DFT results

TaNi3S4 [P-43m]
functional: hybrid DFT (HSE06)
max abs(m) in Ni atomic spheres: 0.94 μB

MoFe<sub>3</sub> [Fm-3m]
functional: DFT (r2SCAN)
real part of the dielectric function at 633 nm: 6.2
ε<sub>2</sub> at 633 nm: 27